Simulation summary

Task: estimate the LDA result for tetragonal (P42/nmc) HfO2 with Sn on 6.25% of the cation sites and uncompensated vacancies on 1.56% of the O sites (stress-free, one quasi-random Hf30Sn2O63 cell) (remark: not checked against measurements; the tetragonal cell is distorted, and is tetragonal only on average).
Answer: calculated bandgap energy (counting any defect levels) 2.72 eV

Q: What does HSE06 on r²SCAN+rVV10 geometries give for cubic zinc-blende GaN with 4.17% of the cations substituted by Er (zero external stress, random alloy modelled by one Ga46Er2N48 SQS) (remark: this method missed its lab check; 4f levels left out)?
A: The calculated bandgap energy (counting any defect levels) is 3.08 eV.

Task: estimate the HSE06 on r²SCAN+rVV10 geometries result for Ti-doped monoclinic ZrO2 (P21/c) with 12.5% of cation sites substituted (zero external stress, random alloy modelled by one Zr28Ti4O64 SQS) (remark: not checked against measurements).
Answer: calculated bandgap energy (counting any defect levels) 4.61 eV

Task: estimate the DD-PBE0 on r²SCAN+rVV10 geometries result for a (111)-oriented SrTiO3/SrHfO3 perovskite superlattice (1/1 cation-plane stacking, zero stress, P21/c symmetry) (remark: not checked against measurements).
Answer: calculated bandgap energy 4.58 eV

Q: What does r²SCAN give for aluminum-doped HfO2, monoclinic P21/c polymorph, 6.25% cation-site substitution, 1.56% of O sites vacant as compensation (Hf30Al2O63 SQS supercell, one configuration, matched to the polar phase's (001) plane at 0% biaxial strain, own lowest-energy orientation) (remark: not checked against measurements)?
A: The calculated bandgap energy (counting any defect levels) is 4.59 eV.

Task: estimate the HSE06 on r²SCAN+rVV10 geometries result for Sr-doped polar orthorhombic ZrO2 (Pca2₁) with Sr on 3.12% of cation sites and charge-compensating vacancies on 1.56% of O sites ((001) thin film, in-plane biaxial strain +3%, one Zr31SrO63 quasirandom supercell, homogeneous ferroelectric switching along the polar/spacer layer-exchange path).
Answer: calculated bandgap energy (at the transition state) 5.05 eV

Task: estimate the DD-PBE0 on r²SCAN+rVV10 geometries result for BaTiO3 in its perovskite form ((001) film at +1% biaxial strain, space group Amm2) (remark: not checked against measurements).
Answer: calculated bandgap energy 3.75 eV

Q: What does HSE06 on r²SCAN+rVV10 geometries give for cation-codoped polar orthorhombic Hf0.5Zr0.5O2 containing Ga (12.5% of cation sites) and Ta (12.5% of cation sites) (zero stress, single Hf12Zr12Ga4Ta4O64 SQS, homogeneous polarization switching via Pbcm, O ions crossing the cation planes)?
A: The calculated bandgap energy (at the transition state) is 5.06 eV.

Task: estimate the HSE06 on r²SCAN+rVV10 geometries result for AlN:Yb (33.3 cat%), layered hexagonal structure with the layers fixed flat (zero external stress, random alloy modelled by one Al32Yb16N48 SQS) (remark: this method missed its lab check; 4f levels left out).
Answer: calculated bandgap energy (counting any defect levels) 2.64 eV

Task: estimate the optB86b-vdW result for a MoS2-WS2-MoS2 sandwich structure with AbA-CaC-AbA stacking order (stacking listed bottom to top, anions in uppercase, layers strained to a common in-plane lattice constant) (remark: not checked against measurements).
Answer: calculated bandgap energy 1.14 eV

Q: What does LDA give for layered hexagonal AlN with buckling suppressed by constraint (in-plane lattice fixed to that of wurtzite (0001) at +1% biaxial strain) (remark: the same calculation in HSE06 missed its lab check)?
A: The calculated bandgap energy is 3.87 eV.

Task: estimate the r²SCAN+rVV10 result for Ca-doped polar orthorhombic HfO2 (Pca2₁) with Ca on 3.12% of cation sites and charge-compensating vacancies on 1.56% of O sites (Hf31CaO63 SQS supercell, one configuration, matched to the polar phase's (001) plane at +3% biaxial strain, own lowest-energy orientation) (remark: not checked against measurements).
Answer: calculated bandgap energy (counting any defect levels) 4.12 eV

Q: What does HSE06 on r²SCAN+rVV10 geometries give for HfO2 in the orthorhombic Pbcn structure with 3.12% Ca on the cation sublattice and 1.56% charge-compensating vacancies on the O sublattice (zero external stress, random alloy modelled by one Hf31CaO63 SQS) (remark: not checked against measurements)?
A: The calculated bandgap energy (counting any defect levels) is 5.30 eV.

Q: What does HSE06 on r²SCAN+rVV10 geometries give for α-PbO2-type TiO2 with 4 Al for Ti and 4 Sb for Ti in 8 formula units (lowest arrangement found, stress-free, space group P2/c) (remark: not checked against measurements; the α-PbO2-type cell's phonons weren't tested)?
A: The calculated bandgap energy is 4.20 eV.

Q: What does LDA give for monoclinic P21/c Hf0.5Zr0.5O2 co-doped with Mg (3.12%) and W (3.12%) on the cation sublattice (zero external stress, random alloy modelled by one Hf15Zr15MgWO64 SQS) (remark: not checked against measurements)?
A: The calculated bandgap energy (counting any defect levels) is 2.34 eV.

Q: What does HSE06 on r²SCAN+rVV10 geometries give for monoclinic (P21/c) Hf0.5Zr0.5O2 with La on 3.12% of the cation sites, Y on 3.12% of the cation sites and compensating vacancies on 1.56% of the O sites (stress-free, one quasi-random Hf15Zr15LaYO63 cell) (remark: not checked against measurements)?
A: The calculated bandgap energy (counting any defect levels) is 5.05 eV.

Q: What does HSE06 on r²SCAN+rVV10 geometries give for cation-codoped polar orthorhombic ZrO2 containing Y (12.5% of cation sites) and Mo (6.25% of cation sites) (zero stress, single Zr26Y4Mo2O64 SQS, homogeneous polarization switching via Pbcm, O ions crossing the cation planes)?
A: The calculated bandgap energy (at the transition state) is 2.47 eV.

Task: estimate the LDA result for zinc blende AlN with Ca on 16.7% of the cation sites and Hf on 16.7% of the cation sites (stress-free, one quasi-random Al32Ca8Hf8N48 cell) (remark: the same calculation in HSE06 missed its lab check).
Answer: calculated bandgap energy (counting any defect levels) 1.77 eV

Task: estimate the HSE06 on r²SCAN+rVV10 geometries result for HfO2 in the polar orthorhombic Pca2_1 structure with Y replacing 6.25% and Si replacing 3.12% of the cations, charge-balanced by vacancies on 1.56% of the O sites (cell relaxed to zero stress, single Hf29Y2SiO63 SQS, lowest-energy polarization inversion path found with no imposed uniformity, 32 f.u.) (remark: the saddle is unconfirmed).
Answer: calculated bandgap energy (at the transition state) 6.03 eV

Task: estimate the HSE06 result for monoclinic (P21/c) ZrO2 with Mg on 3.12% of the cation sites and Ta on 6.25% of the cation sites (stress-free, one quasi-random Zr29Ta2MgO64 cell) (remark: not checked against measurements).
Answer: calculated bandgap energy (counting any defect levels) 5.11 eV

Task: estimate the r²SCAN+rVV10 result for wurtzite Al0.67Sc0.33N with Ca on 2.08% of the cation sites and Si on 2.08% of the cation sites (stress-free, one quasi-random Al30Sc16SiCaN48 cell) (remark: the same calculation in HSE06 missed its lab check).
Answer: calculated bandgap energy (counting any defect levels) 3.78 eV

Task: estimate the LDA result for Ba:ZrO2 in the antipolar Pbca phase, 3.12 cation% Ba, with compensating V_O on 1.56% of O sites (Zr31BaO63 SQS supercell, one configuration, matched to the polar phase's (111) plane at -1% biaxial strain, own lowest-energy orientation) (remark: not checked against measurements).
Answer: calculated bandgap energy (counting any defect levels) 3.72 eV

Task: estimate the r²SCAN+rVV10 result for tetragonal (P42/nmc) ZrO2 with Ca on 3.12% of the cation sites and compensating vacancies on 1.56% of the O sites (clamped to the polar phase's (111) plane at 0% biaxial strain, in its own lowest orientation, one quasi-random Zr31CaO63 cell) (remark: not checked against measurements).
Answer: calculated bandgap energy (counting any defect levels) 4.37 eV

Task: estimate the r²SCAN result for polar orthorhombic (Pca21) HfO2 with Si on 6.25% of the cation sites (Hf30Si2O64 SQS supercell, one configuration, matched to the polar phase's (111) plane at -1% biaxial strain, own lowest-energy orientation) (remark: not checked against measurements).
Answer: calculated bandgap energy (counting any defect levels) 4.86 eV